Computed values

[r2SCAN meta-GGA] amorphous multicomponent oxide with In, Ga and Zn cations in a mole ratio of 4:1:1, O atom (bonded to 3 In; 3.13 Å from the defect) at interstitial H (charge -1; as H on metal; nearest metals Ga at 1.6 Å, In at 2.8 Å, In at 3.1 Å, In at 3.3 Å and Ga at 3.3 Å) (remark: not checked against measurements; a learned potential made the glass; usually not the lowest form at this charge; without the cell's charged background, about 0.2 eV higher per unit of positive charge; with the core hole its sign may differ): initial-state ΔBE(O 1s) vs. the O mean in the defect-free film = -0.57 eV, O 1s BE shift (initial state only, same atom, defective minus pristine) = -0.01 eV
[DFT (PBEsol)] TiN(113) surface (Fm-3m), unreconstructed, vicinal to Ti-terminated (111), lowest-energy step-edge termination (PBEsol, midway chemical potentials), least-coordinated atom N with 3 neighbours, 1.3 excess N atoms per period relative to bulk and terraces (remark: not checked against measurements): E_vac − E_F = 4.52 eV; vs lab value: TiN (Fm-3m): work function 3.9 eV (device electrode)
[RPBE on rescaled rev-vdW-DF2 geometries] a layer of atomic O on the Pt(111) surface, 4.2 O atoms/nm² (remark: the same calculation in rev-vdW-DF2 missed its lab check on pure metals): mean adsorption energy per O atom, O taken from gaseous H2O minus H2, negative if exothermic = 1.56 eV
[HSE06 hybrid DFT] H-decorated V_O near the interface between the (100) face of orthorhombic Hf0.5Zr0.5O2 and amorphous SiO2, 3.0 Å from interface 1, on the orthorhombic Hf0.5Zr0.5O2 side (remark: one site in one model): net spin moment, q = 0 = 1 μ_B, nearest-neighbour distance of the H atom (H–Hf), q = 0 = 2.025 angstrom, IAO partial charge on H (charge state 0) = -0.32 e, largest Hirshfeld-projected spin on any one atom, an Zr atom, charge state 0 = 0.58 μ_B
[DFT (PBEsol)] uncovered rutile SnO2(110) slab, band of the Sn-O stretch of O bonded to Mo and two Sn (3 modes per cell) at the reacting site after the step MoO2Cl2 → MoO2Cl* + Cl*, slab model with a cell area of 1.3 nm² (remark: not checked against measurements; the product may have lower forms; less sure, as it couples to atoms that were held): surface-normal component of the infrared intensity per cell = 22 km/mol
[r2SCAN meta-GGA] Ru (P63/mmc), Cu-F pair (Cu on Ru's site and F off-centre on a vacant Ru site), 96-site supercell, 3.44 Å apart, on lattice sites 3.79 Å apart, sharing 2 host neighbours, F beside 3 Ru (remark: this method missed its lab check on indium's pairs in Cu and Ag; may include binding to the vacancy beside F): binding energy (positive for attraction) = 0.003 eV
[RPBE] a Si dangling bond (backed by two Si and one O) near the interface of SiO2 on Si(001), 1.2 Å into the Si from interface 1, total charge 0, reaction: Si• + NH3 → Si-NH2 + H (remark: one path at one site in one model; the bonds that change differ from those named; the released atom ends up bonded, not free; only one step of a longer route, starting from an intermediate; not checked against measurements): transition-state energy, E_TS, with the bare neutral dangling bond and NH3 in the gas phase as the energy zero = 0.62 eV
[ωB97M-V/SMD//B3LYP-D4 with no outer waters] [WOF2(OH)2]⁻(aq), distorted trigonal bipyramidal, doublet: min. W-F Wiberg bond order (WBO) = 0.55, max Wiberg BO for W–F bonds = 0.56, Wiberg index of the tungsten–oxo bond = 1.71, bond order between tungsten and coordinated OH⁻ from Wiberg analysis = 0.72
[r2SCAN meta-GGA] NiSi2(111)/α-quartz SiO2(0001) coincidence interface with Si and O terminations respectively, Cl on a Si site, substitutional on Si (1.1 Å from the interface plane, one solute per 0.88 nm²), 7:4 commensurate cells, misorientation 19.1°, SiO2 strains 2.4% and 2.4% (remark: not checked against measurements; an idealized interface, with no sites tried inside the SiO2; the partner has distorted; the solute relaxes over 1 Å off that site): E_seg relative to a substitutional site in bulk NiSi2 (negative if bound) = -2.33 eV
[r²SCAN on r²SCAN+rVV10 geometries] SrTiO3 in the amorphous state, reaction Sr-O + NH3 → Sr-NH2 + H-O of one molecule with one Sr-O bond, at one 2.79 Å bond picked as typical, with the attacked Sr bonded to 8 O, and the leaving O to 3 Ti and 2 Sr at angles of 75°, 83°, 88° and 161° to the bond (remark: not checked against measurements; a learned potential made the glass; other bonds change too; the search is unsure in glasses with a metal): encounter complex energy relative to the infinitely separated molecule and glass = 1.39 eV
[r²SCAN+rVV10] short-circuited metal-insulator-metal stack (metal: Al(111), insulator: wurtzite Al0.67Sc0.33N(0001)), 8 cation planes thick, ordered alloy with zigzag chains of the rarer cation, fcc Al strained to fit the film, abrupt single-domain model, polarized from bottom to top, with one N vacancy in the outermost layer at the bottom interface, one per 55 Å², neutral cell, planes counted from the interface that the polarization points away from (remark: not checked against measurements; an electrode reconstructed): LDOS at E_F (cation plane 1) = 0.050 per eV per cation, LDOS at E_F (cation plane 2) = 0.0049 per eV per cation, LDOS at E_F (cation plane 3) = 0.00076 per eV per cation, LDOS at E_F (cation plane 4) = 0.00013 per eV per cation, LDOS at E_F (cation plane 5) = 0.00016 per eV per cation, LDOS at E_F (cation plane 6) = 0.00089 per eV per cation
[r2SCAN meta-GGA] amorphous InGaO_x (In/Ga = 1/2), In atom (bonded to 5 O; to 6 O without the defect; 2.44 Å from the defect) at an O vacancy (charge 0; the missing O was bonded to 3 In and 1 Ga; nearest metals In at 1.7 Å, Ga at 2.1 Å, In at 2.3 Å, In at 2.4 Å and Ga at 3.0 Å) (remark: such values missed their lab check, which had only other elements; a learned potential made the glass): ¹¹⁵In quadrupolar coupling constant C_Q = -244 MHz, electric-field-gradient (EFG) asymmetry η = 0.41
[r²SCAN+rVV10] hydroxylated α-cristobalite SiO2(101) (single silanols, 4.9 OH/nm²), band of the C-H stretch of CH2 bonded to C and N (the lower in wavenumber of 2 such; 3 modes per cell) at the reacting site after the step O-H* + Hf(NEt2)4 → O-Hf(NEt2)3* + HNEt2, slab model with a cell area of 1.6 nm² (remark: such values missed their lab check in r2SCAN+rVV10; the product may have lower forms): harmonic band position averaged over modes with intensities as weights = 2927 cm-1, anharmonicity-corrected wavenumber (Morse model) = 2791 cm-1, harmonic frequency of the deuterated isotopologue (D replacing H) = 2136 cm-1
[PW6B95-D3(BJ)//ωB97X-D3(BJ)] gas-phase ligand exchange MoH2(EtCp)2 + Al(CH3)3 → MoH(EtCp)2(CH3) + AlH(CH3)2 (remark: not checked against measurements): ΔH_r(T = 298 K) = 78.3 kJ/mol
[rev-vdW-DF2] Al(acac)I adsorbed on Al-terminated Ni2Al3(10-11), acac: acetylacetonate: smallest bond length between C of the adsorbate and Al of the surface = 2.08 angstrom, smallest bond length between O of the adsorbate and Al of the surface = 1.84 angstrom, longest Al–C bond in the adsorbed species = 2.46 angstrom, longest C–C bond in the adsorbed species = 1.52 angstrom, internal Al-O bond length of the adsorbate = 1.82 angstrom, longest C–O bond in the adsorbed species = 1.59 angstrom
[r2SCAN meta-GGA] additional titanium atom in the amorphous AlN matrix, q = +1, average of the lowest-energy sites of the cells (remark: this method missed its lab check; a learned potential made the glass; an electronic state is unsure): distance from Ti to its nearest neighbor = 1.92 angstrom
[HSE06 on r²SCAN geometries] amorphous InZnO_x (In/Zn = 1/1), O atom (bonded to 2 In and 2 Zn; 2.98 Å from the defect) at an O vacancy with one H 2.0 Å away (charge -1; as H on metal; the missing O was bonded to 3 In and 1 Zn; the metals nearest to the vacant site are Zn at 1.5 Å, In at 2.0 Å, In at 2.3 Å, In at 2.8 Å and In at 3.0 Å) (remark: such values missed their lab check; a learned potential made the glass; it may ionize in a larger cell; metals trap two of the electrons, and in HSE06 such forms are almost never as stable as charge +1): ¹⁷O NMR quadrupolar coupling parameter C_Q = 2.22 MHz
[ωB97M-V//ωB97X-D3(BJ)] the gas-phase dissociation LaCl2(OEt)⁻ → LaCl2 + OEt⁻ (remark: not checked against measurements): D(0 K) = 4.39 eV
[ωB97X-D3(BJ)] activated complex in the gas-phase protolytic reaction between Mo(OH)2Cl2 and H2O that yields Mo(OH)3Cl and HCl, S = 1 pathway: breaking Mo–Cl bond length = 2.58 angstrom, Mayer bond index of the breaking Mo···Cl bond = 0.51, breaking H–O bond length = 1.34 angstrom, Mayer bond index of the breaking H···O bond = 0.26, Mo···O separation in the nascent bond = 1.97 angstrom, Mayer bond order (MBO) of the Mo–O bond being formed = 0.70
[HSE06 hybrid DFT] BiSbTe3 (P2/m), Cd on Bi's site, an ordered alloy, with the pure elements as reservoirs (remark: an unsure finite-size correction; not checked against measurements): formation energy for E_F in the middle of the band gap = -0.36 eV, favoured charge state with the Fermi energy at the middle of the band gap = -1 e, formation energy in the -1 charge state with the Fermi level at the valence band maximum = -0.05 eV
[DD-PBE0 on HSE06 geometries] A-La2O3, pair made of an oxygen vacancy and a nitrogen dopant on an oxygen site, charge 0, spin 1/2, on the O site with 6 La at a mean 2.73 Å and the O site with 4 La at a mean 2.39 Å, about Cs symmetry, nucleus: La with 6 O at 2.30 to 2.73 Å, with the most spin (remark: the isotropic part lacks core polarization): isotropic HFCC for lanthanum-139 = 140 MHz, ¹³⁹La dipolar hyperfine term A_dip (A∥ = A_iso + 2A_dip) = 23.7 MHz
[PBEsol ΔSCF on r²SCAN+rVV10 geometries] clean monoclinic ZrO2(-111) surface, surface Zr atom (bonded to 6 O, and to N of the adsorbate; 0.8 Å below the adsorbate-free surface's top heavy atom; one of 2 alike) beside intact adsorbed Ta(NMe2)5, surface coverage 0.75 nm⁻² (remark: its lab check passed, but had no case like this; partly dissociated, with a bond stretched by over 18%; its calibration, in a metal, may not carry over; less sure for a transition metal in a compound): E_B(Zr 3d5/2) (adsorbate-free surface E_vac = 0, calibrated to one experimental line) = 186.25 eV
[RPBE on r²SCAN geometries] ScAl (Pm-3m), Be migration by the vacancy mechanism, on Al's site, paired with a vacancy of Al, rich limits set by the pure elements or spontaneous vacancies, ignoring other compounds (remark: the same calculation in r2SCAN missed its lab check; the whole cell distorts, so it may depend on the cell's size; an upper bound; diffusion in real samples may be far faster): activation energy of diffusion with equilibrium vacancies, Sc-rich = 2.84 eV, activation energy of diffusion with equilibrium vacancies, Al-rich = 3.70 eV
[r²SCAN on HSE06 geometries] β-Ga2O3, manganese dopant on a gallium site, charge -1, spin 5/2, on the Ga site with 6 O at a mean 2.00 Å, about Cs symmetry, nucleus: O with 2 Ga at 1.80 to 1.89 Å and 1 Mn at 2.09 Å, 2.09 Å from the atom with the most spin, mean of 2 alike (remark: in a test radical the isotropic part was over 25% off the all-electron value): a_iso(¹⁷O) = -10.5 MHz, electron–nuclear dipolar coupling constant T for ¹⁷O (A∥ = A_iso + 2T) = -1.15 MHz